Calculated properties

Q: What does r2SCAN+rVV10 give for Ag(111)/SrF₂(111) (fluorite structure) (remark: this method failed a lab check: a work of adhesion's change between two substrates)?
A: The work of separation W_sep is 0.43 J m-2, the work of adhesion (capped at twice the metal surface energy) is 0.43 J m-2 and the wetting angle θ is 131 °.

Q: What does r2SCAN+rVV10 give for Fdd2 TiP2S6(110) on Fm-3m SrPo(100)?
A: The work of separation W_sep is 0.26 J m-2, the d_min (film–substrate) is 3.18 Å and the interface dipole potential step ΔV is 0.84 eV.